DFT results

crystal & case & method & remark & nuclear quadrupole interaction constant C_Q(¹¹⁵In) [MHz] & EFG tensor asymmetry \\
\hline
amorphous InGaZnO4 (cooled at 3 K/ps) & In atom (with a share of the trapped electrons; neighbours O at 2.09, 2.09 and 2.15 Å; nearest metal Ga at 2.62 Å; 3.93 Å from the defect) at interstitial H (charge -1; as a hydroxyl; nearest metals Ga at 2.2 Å, In at 2.5 Å, Zn at 2.6 Å, Ga at 2.7 Å and Ga at 2.8 Å) & DFT-r2SCAN & such values missed their lab check, which had only other elements; a learned potential made the glass; it may ionize in a larger cell; metals trap two of the electrons, and in HSE06 such forms are almost never as stable as charge +1; includes a lasting rearrangement of the glass & -302 & 0.79 \\